Computed values

At the PET-MAD-S 1.6 (machine-learned potential) level, Al₈Ge (I4/mmm) shows a volume of 16 Å³/atom.
According to r2SCAN meta-GGA, CoNb₆ (I4/mmm) (+1.5% uniaxial strain along [001]) has a volume of 17 Å³/atom.